Q: What does DFT (r2SCAN) give for the clean Σ5(310) Mo GB?
A: The grain-boundary energy γGB is 1.835 J m-2, the excess volume per unit area is 0.254 Å and the RA product is 0.64 fΩ m².